PBEsol run on W5Si3-type Cr5Si3 finished: modulus of elasticity in shear = 146 GPa, Young modulus = 365 GPa
r²SCAN run on Heusler Pd2MnSn, V_Mn^{×}, under manganese-rich conditions finished: defect formation enthalpy ΔHf = 1.11 eV
r²SCAN run on CsTlO2 in P63/mmc finished: electron effective mass for density of states calculations = 0.34 m_e, density of states effective mass of holes mdh = 8.72 m_e, minimum energy separation to the next conduction band for states near the CBM = 0.72 eV, electron effective mass in the lightest direction = 0.35 m_e, largest principal value of the conduction-band effective mass tensor = 0.35 m_e, magnitude of the exchange splitting of the conduction band edge = 0.00 eV
r²SCAN run on Er2CuSb4 in P-4m2 (remark: 4f moments left out) finished: net magnetization = 0.00 μ_B/atom
HSE06 run on SrCr2O4 in Pmmn finished: largest atomic magnetic moment = 2.43 μB, magnetic polarization J = 0.00 T, energetic preference for ferromagnetism over the lowest-lying alternative ordering = -34 meV per magnetic atom
r²SCAN run on α-zinc phosphide in P42/nmc finished: net magnetization = 0.00 μ_B/atom
r²SCAN run on Sr3Ta6Si4O26 in P-62m finished: modulus of elasticity in shear = 77 GPa, Young modulus = 182 GPa
r²SCAN+rVV10 run on nickel carbodiimide (NiCN2) in R-3m finished: incompressibility = 140 GPa
r²SCAN+U run on SrNiF6 in R-3m finished: net magnetization = 0.00 μ_B/atom
the study of a defect (r²SCAN+rVV10, against HSE06's band edges) run on CuAu-ordered InGaSb2 in P-4m2, interstitial H finished: defect formation energy for a midgap Fermi level, minimized over the allowed atomic chemical potentials = 1.83 eV
r²SCAN+rVV10 run on GdBiBr6 in C2 finished: incompressibility = 12 GPa
r²SCAN run on NiAl31O48 in P1 finished: volume = 8.5 A^3/atom